Simulation summary

LiNi2Be (110) (Fm-3m, no. 225), spin polarization neglected by GGA-PBEsol -> surface energy 1.82 J/m²
Cu3NiO6 (241) (Cmmm, no. 65) by r²SCAN (remark: perhaps lowered by a distortion) -> surface energy 1.01 J/m²
BaSeO3 (010) (Cc, no. 9) by r²SCAN -> surface energy 0.37 J/m²
Ba4Sr4PbFe4Hf2O16Br6 (001) (P2/m, no. 10) by r2SCAN+U -> surface energy 0.04 J/m²
KAuH3 (111) (Cmmm, no. 65) by r2SCAN+rVV10 -> surface energy 0.19 J/m²
ZrSi2 (Cmcm), (010) surface by r²SCAN -> surface energy 1.84 J/m²
MoZn2 (10-10) (P63/mmc, no. 194) by GGA-PBEsol -> surface energy 2.07 J/m²
BaSn5S6 (301) (Pmn21, no. 31) by r2SCAN+rVV10 -> surface energy 0.39 J/m²